[r2SCAN on HSE06 geometries] hexagonal La2O3, Co substitutional on La (CoLa), charge +3, spin 5/2, about Cs symmetry, nucleus: La with 6 O at 2.33 to 2.63 Å, 3.56 Å from the atom with the most spin (remark: hardly checked against measurements for such a metal; a lower, rearranged state exists; the isotropic part lacks core polarization): A_iso(¹³⁹La) = 3.00 MHz, anisotropic ¹³⁹La hyperfine coupling constant b (A∥ = a + 2b) = 1.67 MHz